Simulation summary

compound, case, method, remark, result
bare ZrN(100), "ordered monolayer of the thiol C12H26S (R-SH → RS* + ½ H2, R = dodecyl), 3.18 molecules per nm², 1 per cell", BEEF-vdW on rev-vdW-DF2 geometries, this kind of calculation missed its lab check; such changes were mostly too negative, ΔΦ 0.87 eV
α-cristobalite SiO2(101) with 4.9 single silanols per nm², "V atom (in Cl3HOV; bonded to O and 3 Cl, and to O of the surface) of the adsorbed product of the step O-H* + VOCl3 → O-VCl3(OH)*, coverage 0.61 per nm²", PBEsol ΔSCF on r2SCAN+rVV10 geometries, "its lab check passed, but had no case like this; its calibration, in a metal, may not carry over; the product may have lower forms; less sure, as electrons probably drifted into a level that the hole pulls down; less sure for a transition metal in a compound", "EB(V 2p3/2) (adsorbate-free surface E_vac = 0, calibrated to one experimental line) 523.29 eV"
"GaAlAs2:C (P-4m2, 12.5% of Al sites, [C] = 1.4×10²¹ cm⁻³)", "ordered alloy supercell, periodic charge-neutral doping, pristine r2SCAN lattice constants, SOC not included", TASK on r2SCAN geometries, not checked against measurements; one dopant per cell can't show mixed charge states, number of free charge carriers in the host bands per impurity atom 0.00
Si vacancy near the SiO2/4H-SiC interface on the polar faces (model 3), "3.2 Å into 4H-SiC from interface 1 (Si face, (0001), 4H-SiC/SiO2), site bonded to 4 C", TASK, one site in one model; the same calculation in HSE06 missed its lab check, effective U for charge state -2 0.90 eV; effective U for charge state -3 0.53 eV
"Si2Cl6 adsorbed on bare θ-TaN(0001), ending in Ta", "coverage 1.12 per nm², reacted: split into Si2 (on Ta) and 6 × Cl (on Ta), 6 Si-Cl bonds opened", rev-vdW-DF2, "the same calculation in r2SCAN+rVV10 missed its lab check; the surface is metastable, as it has a lower form; other products may be lower", adsorption energy of the reacted state relative to the gas-phase molecule (negative if exothermic) -10.32 eV
P adsorbed on Mo(100), "1.3 phosphorus atoms per square nanometre, energetically most favourable site", r2SCAN+rVV10 on rescaled rev-vdW-DF2 geometries, the same calculation in rev-vdW-DF2 missed its lab check on pure metals, adsorption energy of P relative to gas-phase PH3 − 3/2 H2 (negative = exothermic) -3.41 eV
bare monoclinic ZrO2(001), "etch step *ZrBr2 + HBr(g) → *ZrBr2-Br + H (on 1 O), where Br is shared with Zr (HBr splitting its H-Br bond; once the site has reacted with 2 HBr), 1.07 nm² cell", RPBE//r2SCAN+rVV10, "not checked against measurements; a barrierless path may exist; the molecule first splits at other atoms; the saddle may be that of another motion; the surface is metastable, as it has a lower form", activation energy Ea with respect to the adsorbed reactant state 1.02 eV; ΔE‡ measured from the separated reactants 1.19 eV; overall Ea (max. rise from any state to a later state) 1.19 eV
near-interface N vacancy with incorporated H in the Si3N4/Si(001) stack, "in the amorphous Si3N4, 2.1 Å away from interface 1", HSE06 hybrid DFT, one site in one model; a lower state of another sort isn't counted; not checked against measurements, "H binding energy at fixed charge state q = +1 (free-atom reference, positive = bound) 2.10 eV"